Calculated properties

According to PBEsol-1/2, BaCaMgTe3 [Pnma] has a PBEsol-1/2 band gap indirectness (E_dir − Eg) of 0.00 eV.